First-principles data

cubic nickel (Ni) [Fm-3m], F at a vacancy trap site, ferromagnetic phase, 9 Ni in the first coordination shell of F by RPBE → shortest F-Ni interatomic distance 2.19 Å, off-center displacement of F from the vacancy at the nearest ideal Ni site 0.51 Å